{"formula": "interstitial H near the interface of HfO2/SiO2 on Si(110)", "case": "0.1 Å into the Si from interface 1, the upper (110) face of Si against SiO2, bonded to 1 O at charge +1, bonded to 1 Si at charge -1, Fermi level at the VBM of Si, against H2 molecules", "xc": "HISS", "remark": "one site in one model; its depth differs with its charge; not checked against measurements", "formation energy (charge +1) [eV]": -0.15}
{"formula": "pristine CoSi2(111) slab with Si-Co-Si trilayer termination after O adsorption at 24.6 per nm²", "case": "removal of one surface atom as SiO(g), 1.10 nm² surface cell", "xc": "RPBE//r²SCAN+rVV10", "remark": "not checked against measurements; a rebuilt layer, which a real surface needn't reach; an upper bound; the slab may be too thin", "removal energy (at the easiest site found, with any ligands taken from the surface) [eV]": 3.67}
{"formula": "pristine monoclinic HfO2(-111)", "case": "surface O atom (bonded to Hf, and to W of the adsorbate; 1.2 Å above the adsorbate-free surface's top heavy atom) beside reacted WCl6 (split into Cl5W (on Hf and O) and Cl (on Hf)), θ = 0.76 nm⁻²", "xc": "PBEsol ΔSCF on r²SCAN+rVV10 geometries", "remark": "its lab check passed, but had no case like this; other products may be lower; less sure, as electrons probably drifted into a level that the hole pulls down", "core-level O 1s binding energy (from the vacuum level of the adsorbate-free surface, calibrated to one measured line) [eV]": 536.77, "core-level O 1s binding-energy shift (relative to the substrate's own line) [eV]": 1.12}
{"formula": "the intermediate in the aqueous cleavage of the Ti-O bond of Ti(OH)F2-OTi(OH)3 (a cluster model of TiO2) by HCl", "case": "3 further explicit waters, etchant at 1 mol/L, its parts already together, a path on which the metal first binds the new group; at this point: with the bond whole and a new group other than water on the metal", "xc": "B3LYP-D4/C-PCM", "Ti-O distance (bond to the leaving group) [Å]": 2.040, "Ti-Cl distance (new bond) [Å]": 2.364, "angle between the new bond and the bond to the leaving group [degrees]": 165}
{"formula": "4H-SiC", "sg": "P63mc", "case": "B on C's site next to P on Si's site, 4H polytype, charge +1, spin 1/2, on the quasi-cubic site of C and the quasi-cubic site of Si, about C1 symmetry, nucleus: Si with 3 C at 1.87 to 1.90 Å and 1 B at 2.02 Å, 2.02 Å from the atom with the most spin", "xc": "r²SCAN on HSE06 geometries", "remark": "the isotropic part lacks core polarization", "isotropic ²⁹Si hyperfine coupling a [MHz]": -4.08, "axial ²⁹Si hyperfine coupling b (A∥ = a + 2b) [MHz]": -12.8}
{"formula": "diamond cubic Si", "sg": "Fd-3m", "case": "Bi on Si's site next to interstitial Cl, net spin 1 μB at charge +1 and 0 μB at charge 0", "xc": "HSE", "remark": "it has rearranged away from the named sites; one charge is never the lowest (negative U); the pair isn't bound at some charges; such values missed their lab check", "relaxation energy (charge +1, from the geometry of charge 0) [eV]": 0.13, "Huang Rhys factor (charge +1, from the geometry of charge 0)": 14, "effective phonon energy (charge +1, along the +1/0 configuration coordinate) [meV]": 9, "relaxation energy (charge 0, from the geometry of charge +1) [eV]": 0.13, "Huang Rhys factor (charge 0, from the geometry of charge +1)": 14, "effective phonon energy (charge 0, along the +1/0 configuration coordinate) [meV]": 10}
{"formula": "near-interface H interstitial in HfO2/Si(001)", "case": "0.1 Å into the amorphous HfO2 from interface 2, the lower (001) face of Si against HfO2, bonded to 1 O at charge +1, bonded to 1 H at charge -1", "xc": "HSE", "remark": "one site in one model; one charge is only metastable; its rebonding leaves an atom further out short of a bond; its depth differs with its charge; this method missed its lab check; includes rebonding", "vertical level above valence band of Si (charge 0 to +1) [eV]": -0.07, "relaxation energy after the vertical transition (charge 0 to +1) [eV]": 1.59, "mass-weighted displacement ΔQ between the charge states (+1/0) [amu^½ Å]": 10.5}
{"formula": "fluorite CaF2", "case": "Be_{Ca} center", "xc": "r²SCAN with HSE06 band edges", "remark": "a further charge may be stable", "highest stable charge [e]": 0.00, "lowest stable charge [e]": -2}
{"formula": "gaseous ZnCl2(OH2)", "case": "name: aquadichlorozinc", "xc": "binary-encounter-Bethe (BEB) theory on Hartree-Fock orbitals with an ωB97M-V threshold", "remark": "this method missed its lab check", "peak total electron-impact ionization cross section [Å²]": 11.2}
{"formula": "molybdenite (MoS2)", "sg": "P6_3/mmc, No. 194", "case": "(P_{S} + N_{S}) complex, 2H polytype, at the measured lattice, charge 0, C3v symmetry, atom: the defect's P, with 1 N and 3 Mo as neighbours", "xc": "r²SCAN", "remark": "the structure may be metastable in r2SCAN", "single-atom (Einstein) wavenumber (stiffest axis, with all other atoms held) [cm-1]": 332, "single-atom (Einstein) wavenumber (middle axis, with all other atoms held) [cm-1]": 331, "single-atom (Einstein) wavenumber (softest axis, with all other atoms held) [cm-1]": 319}
{"formula": "AlH2(iPr-amd) adsorbed on Cu(111)", "case": "iPr-amd: N,N'-diisopropylacetamidinate", "xc": "optB88-vdW//rev-vdW-DF2", "remark": "the same calculation in rev-vdW-DF2 missed its lab check on binding energies; some starts fell apart, so it may be short-lived", "harmonic free energy of adsorption at 10 Pa (300 °C) [eV]": -0.16, "harmonic free energy of adsorption at 10 Pa (400 °C) [eV]": 0.11}
{"formula": "gas-phase formation of BCl2PH2 and HCl from BCl3 and PH3 by protonolysis", "xc": "PBE0-D3(BJ)//ωB97X-D3(BJ)", "remark": "the same calculation in ωB97M-V missed its lab check on activation energies", "activation enthalpy at 298 K (from separated reactants, singlet path) [kJ/mol]": 107.7}
{"formula": "SiHBr2(a) → SiBr2(a) + H(a) on the Si-terminated (110) face of Mo5Si3", "xc": "r²SCAN+rVV10//rev-vdW-DF2", "remark": "not checked against measurements", "reaction energy (each species adsorbed separately) [eV]": -0.14}
{"formula": "a-In-Zn-O (cation ratio In:Zn = 1:2)", "case": "non-defective cell, melt-quench realization 5", "xc": "r²SCAN ΔSCF", "remark": "such values missed their lab check; a learned potential made the glass", "change in the mean binding-energy difference O 1s less In 3d (relative to crystalline In2O3) [eV]": -0.01, "change in the mean binding-energy difference O 1s less Zn 2p (relative to crystalline ZnO) [eV]": -0.55}
{"formula": "a-InGaZnO (In:Ga:Zn = 3:1:2)", "case": "Ga atom (bonded to 4 O; 3.85 Å from the defect) at an O vacancy (charge +2; the missing O was bonded to 3 In; nearest metals In at 2.5 Å, In at 2.6 Å, In at 3.0 Å, Zn at 3.2 Å and Zn at 3.4 Å)", "xc": "HSE06 on r²SCAN geometries", "remark": "such values missed their lab check; a learned potential made the glass", "quadrupole coupling C_Q of ⁷¹Ga [MHz]": -9.7}
{"formula": "fluorinated anatase TiO2 (101), terminal F density 5.2 nm⁻², bridging F density 5.2 nm⁻²", "case": "surface Ti atom (bonded to 2 F and 4 O, and to O of the adsorbate; 1.4 Å below the adsorbate-free surface's top heavy atom) beside intact adsorbed iPrOH, θ = 0.86 nm⁻²", "xc": "HSE06 ΔSCF on r²SCAN+rVV10 geometries", "remark": "its lab check passed, but had no case like this; less sure, as electrons probably drifted into a level that the hole pulls down; less sure for a transition metal in a compound", "core-level Ti 2p3/2 binding-energy shift (relative to the substrate's own line) [eV]": 0.71}
{"formula": "TiSi", "sg": "Pnma, No. 62", "case": "Bi_{Ti} center", "xc": "optB86b-vdW on r²SCAN geometries", "remark": "not checked against measurements", "solution energy (against bulk Bi and bulk Ti) [eV]": 5.59}
{"formula": "near-interface Si vacancy at SiO2 on Si(001) (model 3)", "case": "3.4 Å into the Si from interface 1, Si coordination 4", "xc": "HSE", "remark": "one site in one model; a nearby site is lower; a lower state of another sort isn't counted; includes a wider rearrangement of the stack; this method missed its lab check", "transition level above valence band of Si (0/-1) [eV]": 0.91, "transition level below conduction band of Si (0/-1) [eV]": 0.21, "transition level above valence band of amorphous SiO2 (0/-1) [eV]": 4.33, "transition level below conduction band of amorphous SiO2 (0/-1) [eV]": 3.14}
{"formula": "the gas-phase ligand exchange IrCl(CO)3 + SiH(CH3)3 → IrH(CO)3 + SiCl(CH3)3", "xc": "PBE0-D3(BJ)//ωB97X-D3(BJ)", "remark": "not checked against measurements", "transition-state enthalpy at 298 K (relative to the separated reactants, singlet path, step 1 of 2) [kJ/mol]": 12.7}
{"formula": "a-Ga2O3", "case": "O atom (bonded to 3 Ga at 1.81 to 2.03 Å), non-defective cell, melt-quench realization 7", "xc": "LAK on r²SCAN geometries", "remark": "such values missed their lab check; a learned potential made the glass", "quadrupole coupling C_Q of ¹⁷O [MHz]": 5.83}
{"formula": "wz-AlN:Ga,Lu with 8.33% Ga and 8.33% Lu as percentages of all cation sites", "case": "unstressed, one Al40Ga4Lu4N48 SQS, uniform polarity inversion across the flat-layer hexagonal state", "xc": "GGA-PBEsol", "remark": "not checked against measurements", "switching barrier [meV per formula unit]": 200.4, "energy of the reversed state relative to the start, with the dopants left in place [meV per formula unit]": 2.0, "spontaneous polarization (half the charge switched along c) [μC/cm²]": 128.3}
{"formula": "hydroxylated w-ZnO(0001) with a bridging OH coverage of 5.6 nm⁻²", "case": "surface O atom (bonded to H and 2 Zn; 0.2 Å above the adsorbate-free surface's top heavy atom) beside intact adsorbed EtSH, θ = 0.92 nm⁻²", "xc": "HSE06 ΔSCF on r²SCAN+rVV10 geometries", "remark": "its lab check passed, but had no case like this; the slab has an unscreened polarization field; the slab's own field lowers the top's lines by roughly 0.2 eV against the substrate's; at best metastable, as a reacted form is lower; a bond of the surface opens", "core-level O 1s binding energy (from the vacuum level of the adsorbate-free surface, calibrated to one measured line) [eV]": 534.24, "core-level O 1s binding-energy shift (relative to the substrate's own line) [eV]": 1.12}
{"formula": "GaSb", "sg": "F-43m", "case": "under a constant hydrostatic pressure of 8 GPa, in tension along [111], other stresses relaxed, stress and strain counted from the hydrostatic state", "xc": "r²SCAN", "transverse strain (along [1-10], at 15% tensile strain) [%]": -3.0, "transverse strain (along [1-10], at 17.5% tensile strain) [%]": -3.5, "transverse strain (along [1-10], at 20% tensile strain) [%]": -4.3, "transverse strain (along [1-10], at 22.5% tensile strain) [%]": -5.0, "transverse strain (along [1-10], at 25% tensile strain) [%]": -6.3}
{"formula": "Mo(PF3)3 on the Mo/Si-terminated (110) surface of tetragonal MoSi2", "xc": "rev-vdW-DF2", "remark": "this method missed its lab check; a ligand is bound by another atom than usual", "formation energy (against Mo(s), HF(g), PH3(g) and H2(g)) [eV]": -7.48}
{"formula": "AlN", "case": "Tc_{Al} center, charge +2, spin 1, about C3v symmetry, nucleus: Tc with 4 N at 1.89 to 1.94 Å, part of the defect and with the most spin", "xc": "PBEsol on HSE06 geometries", "remark": "transition-metal guests' couplings missed their lab check; the orbital term is left out, and may be large", "isotropic ⁹⁹Tc hyperfine coupling a [MHz]": -181, "axial ⁹⁹Tc hyperfine coupling b (A∥ = a + 2b) [MHz]": 24.4}
{"formula": "Cl* on Ru(0001) with 15.7 pre-adsorbed Zn* per nm²", "case": "surface cell area 1.02 nm²", "xc": "rev-vdW-DF2", "shortest bond from adsorbate Cl to surface Zn [Å]": 2.52}
{"formula": "Si₂Ge-back-bonded Ge dangling bond near the interface of SiO2 with strain-free Si0.75Ge0.25(001)", "case": "0.9 Å into the Si0.75Ge0.25 from interface 1, total charge 0, reaction: Ge• + H2O → Ge-OH + H", "xc": "HSE", "remark": "one path at one site in one model; the released atom ends up bonded, not free; an end point may not be fully relaxed; not checked against measurements", "energy of the initial state relative to the neutral dangling bond alone and H2O in the gas [eV]": 0.29, "energy of the transition state relative to the neutral dangling bond alone and H2O in the gas [eV]": 1.18, "energy of the final state relative to the neutral dangling bond alone and H2O in the gas [eV]": 0.49}
{"formula": "H loss from adsorbed SiH3CH3 to give SiH2CH3* and H* on the Ni/Si termination of NiSi(111) after preadsorption of 5.2 CH3/nm²", "case": "surface cell area 1.16 nm²", "xc": "optB88-vdW//rev-vdW-DF2", "remark": "not checked against measurements", "reaction energy (each species adsorbed separately) [eV]": 0.11}
{"formula": "diffusion of the interstitial F along the coincidence interface of Al3Sc(111) with Ti-terminated TiN(111)", "case": "domain-matched at 1:4 surface unit cells, 0° twist, TiN carrying strains of -3.4% and -3.4%", "xc": "r²SCAN", "remark": "this method missed its lab check; an idealized interface", "segregation energy from the same defect in bulk Al3Sc (negative if bound) [eV]": -0.72}
{"formula": "clean IrO2(110) surface with an adsorbed Mo_4 cluster", "case": "lowest in energy among the heaped or upright isomers", "xc": "r²SCAN+rVV10", "remark": "may include a change of the surface itself; the thin slab distorts", "shortest Mo-Mo distance within the cluster [Å]": 2.28, "shortest distance to a surface O atom [Å]": 1.95, "net Bader charge on the cluster [e]": 3.29, "net Hirshfeld spin moment on the cluster [μB]": 0.9, "adhesion energy against the free cluster frozen in this shape (positive if bound) [eV]": 14.87}
{"formula": "single Pt atom adsorbed on Ag(100)", "xc": "transition-state theory on RPBE with r²SCAN+rVV10's prefactor", "remark": "the same calculation in r2SCAN+rVV10 missed its lab check on barriers; the prefactor is assumed, and may be tenfold off", "rate per path of exchange with a surface atom (25 °C) [s⁻¹]": 2.3e+06, "rate per path of exchange with a surface atom (100 °C) [s⁻¹]": 3.7e+07, "rate per path of exchange with a surface atom (250 °C) [s⁻¹]": 8.9e+08, "rate per path of exchange with a surface atom (400 °C) [s⁻¹]": 5.2e+09}
{"formula": "HfSi2", "sg": "Cmcm", "case": "interstitial N", "xc": "GGA-PBEsol", "remark": "not checked against measurements", "formation energy relative to that of N's most stable site (extreme Hf-rich limit, where a native defect costs no energy) [eV]": 0.73, "formation energy relative to that of N's most stable site (extreme Si-rich limit, where a native defect costs no energy) [eV]": 1.21, "formation energy relative to that of N's most stable site (chemical potentials midway between their two extremes) [eV]": 0.12}